{"formula": "Sc2MnFeGe2", "sg": "No. 72", "xc": "DFT (r2SCAN)", "plasma energy [eV]": 1.65, "rms Fermi velocity ⟨v_F²⟩^(1/2) [×10⁵ m/s]": 2.27, "resistivity–mean free path product (ρλ) [×10⁻¹⁶ Ω m²]": 46.2, "ħω_p,min [eV]": 1.07, "Drude plasma energy (maximum over directions) [eV]": 1.94, "resistivity scaling figure of merit ρλ for the best axis [×10⁻¹⁶ Ω m²]": 34.9}